Calculated properties

We ran optB86b-vdW on the (100) facet of monoclinic CaTi₂WO₈ (space group C2/m, monoclinic) (7.0 Å film) and found that its electron affinity χ is 4.54 eV.
When the (001) surface of MgB2C2 (space group Pnnm) (9.7 Å film) is calculated with PBEsol+D3(BJ), the electron affinity χ is 3.73 eV.
We ran HSEsol on O substituting for S in a sheet of SnS2 (1 in 24) and found that its electron affinity χ is 5.04 eV.
When the (010) facet of monoclinic Sr₂FeNbO₆ (space group P2₁/c, monoclinic) (11.1 Å film) is calculated with r2SCAN+rVV10 (remark: not the ground state), the electron affinity χ is 4.27 eV.